Calculations on a Si dangling bond (backed by three Si, a centre of the Pb family) near the interface of SiO2 on fully strained Si0.75Ge0.25(110) (a∥ = a_Si) (0.9 Å into the Si0.75Ge0.25 from interface 1, total charge 0, reaction: Si• + HCl → Si-Cl + H) with HISS (remark: one path at one site in one model; the released atom ends up bonded, not free; not checked against measurements) yield a relative energy of the initial state (zero: separated neutral dangling bond and HCl gas molecule) of 1.07 eV, an ETS relative to neutral DB + HCl(g) of 1.38 eV and a reaction energy for infinitely separated reactants and products of 0.71 eV. Calculations on the transition state of the gas-phase protolysis Ti(N(CH3)2)4 + NH3 → Ti(N(CH3)2)3(NH2) + HN(CH3)2 (reaction path with 2S+1 = 1) with ωB97X-D3(BJ) yield an absolute frequency of the imaginary mode of 1274 cm^-1 and a total Hirshfeld charge of the reactant 1 fragment of 0.03 e. Calculations on gaseous Sn(O2CH)⁺ (singlet, cation of: (formato)tin) with ωB97X-D3(BJ) yield a tin–oxygen distance (centre to ligand) of 2.147 Å and an O–Sn–O angle of 61 degrees. With LDA on rescaled PBEsol geometries, we obtain for the [011] step on the (100) surface of titanium nitride in #225 (unreconstructed single-layer step, vicinal (9 -1 1) surface, terrace width 13.4 Å, most stable edge termination in PBEsol at mid-range chemical potentials, lowest-coordinated atom 3-fold N, excess of 0.5 N atoms per period relative to bulk plus terraces) (remark: such dipoles came out smaller than the few measured ones) a step dipole moment per repeat unit (positive when it reduces the work function) of -0.592 D.